Simulation summary

diamond (Fd-3m) with Al_C defects at a concentration of 2.8×10²¹ cm⁻³ (site fraction 1.56%), neutral dopants arranged periodically, fixed undoped r2SCAN cell, without spin-orbit interaction | HSE06 on r2SCAN geometries (remark: not checked against measurements; unreliable, as the coarse k-mesh may polarize the carriers falsely; its carriers are neither clearly free nor bound) | spin splitting of the conduction band edge (minority minus majority): 0.015 eV
W in Im-3m, No. 229, [010] step on the (100) surface, obtained from the unreconstructed stepped (301) surface with single-layer steps and 4.7 Å terraces | PBEsol (remark: the same calculation in r2SCAN+rVV10 missed its lab check; not converged with the slab's thickness or the k-mesh; the unreconstructed terrace may be unstable against steps) | step formation energy per period: -21 meV | step formation energy per length: -6.6 meV/Å
the aqueous cleavage of the Si-Si bond of SiH(SiH3)2-SiH3 (a cluster model of silicon) by F⁻, 2 further explicit waters, etchant at 1 mol/L, associative path | PBE0-D3(BJ)/SMD//B3LYP-D4 (remark: this method missed its lab check; the change with temperature is unreliable) | log10 of the Eyring rate per bond in s⁻¹ (80 °C, 1 mol/L of etchant): -4.5
the gas-phase oxidative addition Rh(CH2CHCH2)(CO)2 + GeH4 → RhH(CH2CHCH2)(GeH3)(CO)2 | ωB97M-V//ωB97X-D3(BJ) (remark: this method missed its lab check on transition metals' reaction enthalpies; a species has a lower, rearranged form) | reaction enthalpy at 298 K: -21.7 kJ/mol | Gibbs energy of reaction at 100 °C and 1 bar: 32.4 kJ/mol | Gibbs energy of reaction at 200 °C and 1 bar: 47.3 kJ/mol | Gibbs energy of reaction at 300 °C and 1 bar: 62.0 kJ/mol | Gibbs energy of reaction at 400 °C and 1 bar: 76.6 kJ/mol
ZrO<sub>2</sub>/SiO<sub>2</sub> gate stack on Si(001), O atom (bonded to 3 Zr at 1.94 to 2.27 Å; 2.5 Å from the defect's centre; 3.4 Å into the amorphous ZrO2 from the SiO2/ZrO2 interface nearest the channel's lower face) at interstitial O (charge -2; 3.2 Å into the amorphous ZrO2 from the SiO2/ZrO2 interface nearest the channel's lower face) in a stack | r2SCAN ΔSCF on HSE06 geometries (remark: atoms' shifts narrowly missed their lab check; one small model of the interface; includes a wider rearrangement of the stack; includes this model's interface dipole) | core-level O 1s binding-energy shift (relative to the mean line inside the amorphous SiO2 on the channel's upper face without the defect): -1.77 eV
the gas-phase abstraction Rh(EtCp)(chd) + OH → Rh(cyclo[C(CH2CH2)CHCHCHCH])(chd) + H2O, chd: 1,3-cyclohexadiene | transition-state theory with Eckart tunneling on ωB97M-V//ωB97X-D3(BJ) (remark: not checked against measurements; overstated, as the saddle lies below the reactants) | log10 of the rate constant in cm³ molecule⁻¹ s⁻¹ (100 °C, high-pressure limit): -12.9 | log10 of the rate constant in cm³ molecule⁻¹ s⁻¹ (200 °C, high-pressure limit): -13.0 | log10 of the rate constant in cm³ molecule⁻¹ s⁻¹ (300 °C, high-pressure limit): -13.0 | log10 of the rate constant in cm³ molecule⁻¹ s⁻¹ (400 °C, high-pressure limit): -13.0
A-type La<sub>2</sub>O<sub>3</sub>, aluminum-oxygen pair (Al<sub>La</sub>–O<sub>i</sub>), charge +1, spin 1/2, about C1 symmetry, nucleus: O with 1 O at 1.34 Å and 3 La at 2.57 to 3.18 Å, part of the defect and with the most spin | r2SCAN on HSE06 geometries | quadrupole coupling eQVzz/h of ¹⁷O: 15.2 MHz | net spin on the atom (in its Voronoi cell): 0.506 electrons
diamond cubic Si in Fd-3m, No. 227, zinc-carbon pair (Zn<sub>Si</sub>–C<sub>i</sub>), net magnetization 0 μB (q = 0), 1 μB (q = -1), metastable geometry for q = -1 | HISS (remark: it has rearranged away from the named sites; the same atoms are lower as another defect; one charge would lose its carrier to a band; such barriers missed their lab check, and real ones can be far lower) | classical capture barrier from the configuration-coordinate curves (electron capture at charge 0): 0.05 eV
Al/V co-substituted Pca2₁ HfO<sub>2</sub> (Al on 9.38% of cation sites, V on 9.38% of cation sites), zero stress, single Hf<sub>26</sub>Al<sub>3</sub>V<sub>3</sub>O<sub>64</sub> SQS, single domain, axis 1 ∥ long axis, axis 3 ∥ P (fluorite reference) | PBEsol (remark: not checked against measurements) | piezoelectric constant e31: -2.92 C/m² | piezoelectric constant e32: -1.89 C/m² | piezoelectric constant e15: -1.14 C/m² | piezoelectric constant e24: 0.57 C/m²
surface-hydroxylated m-ZrO<sub>2</sub>(-111) (4.5 OH_br/nm²), Si atom (bonded to 3 H and Si) of intact adsorbed Si2H6, adsorbed at a surface density of 0.75 × 10¹⁴ per cm² | r2SCAN on r2SCAN+rVV10 geometries (remark: a bond of the surface opens) | Bader charge of Si (ground state): 1.48 e | Bader charge of Si (with the core hole, counting its charge): 0.86 e | adsorbate's gain of Bader electrons with the core hole (which overstates the charge transfer): 0.22
MoP in P-6m2, W migration by the vacancy mechanism, on Mo's site, paired with a vacancy of Mo | optB86b-vdW on r2SCAN geometries (remark: not checked against measurements; a structure wasn't relaxed in its final electronic state) | solute-vacancy binding energy (positive if they attract): 0.12 eV
amorphous Ga-Zn-O with Ga:Zn = 2:1, Ga atom (bonded to 4 O; 2.75 Å from the defect) at interstitial H (charge +1; as a hydroxyl; nearest metals Ga at 2.5 Å, Ga at 2.6 Å, Ga at 2.7 Å, Zn at 2.9 Å and Ga at 2.9 Å) | LAK on r2SCAN geometries (remark: such values missed their lab check; a learned potential made the glass; includes a lasting rearrangement of the glass) | quadrupole coupling C_Q of ⁷¹Ga: 7.4 MHz